r2SCAN predicts that an In atom (bonded to 5 O; to 6 O without the defect; 2.64 Å from the defect) at an O vacancy (charge 0; the missing O was bonded to 3 In and 1 Zn; nearest metals Zn at 1.7 Å, In at 1.8 Å, In at 2.6 Å, In at 3.1 Å and In at 3.3 Å) in a-InGaZnO₄ cooled at a rate of 3 × 10¹² K/s (remark: not checked against measurements; a learned potential made the glass; with the core hole its sign may differ) has an initial-state In 1s binding energy relative to the average for indium in the defect-free film of 0.35 eV and an In 1s binding energy shift in the initial-state approximation, relative to the same atom without the defect of -0.02 eV.